Calculated properties

[AM05] strontium iron tungsten selenide (Sr2FeWSe6) (Fm-3m): V/N = 24.1 Å³ per atom
[GAM] rubidium thallium scandium sulfide (RbTlSc2S4) (P-6m2): calculated minimum direct energy gap = 2.213 eV
[PBEsol] Mn-Co compound MnCo (Pnma): V/N = 10.0 Å³ per atom
[r2SCAN] hafnium cobalt germanide (HfCo6Ge6) (P6/mmm), (10-10) biaxial strain, ε = -0.8%: V/N = 12.7 Å³ per atom
[HSE06] Ti-V-Pd compound Ti2V4Pd3 (Fmm2), shear strain of +1.5% between the [010] and [001] directions: calculated VBM–CBM gap = 0.00 eV
[r2SCAN+rVV10] Co-Ru-Al compound Co2RuAl4 (R3m) (remark: doubtful: the average over energy may be far from the value at the Fermi level itself, and can even change the other way): D(E) averaged from about 0.2 eV below to about 0.2 eV above E_F = 0.492 states/eV per atom
[rev-vdW-DF2] Sb4Se3 (R-3m): heat of formation = -0.19 eV/atom
[r2SCAN] lead mercury zinc telluride (Pb2HgZn2Te5) (R3m), same cell size and shape as Cd2HgZn2Te5: calculated minimum direct energy gap = 0.842 eV